Mo₄S₅Se₃ (Pm), Pm order with 55% unlike pairs | GFN1-xTB (tight binding) (remark: doubtful: it relaxed to a cell whose proportions differ from the given one's by over 8%) | energy relative to the Pm ordering with 50% unlike pairs -1.799 meV atom⁻¹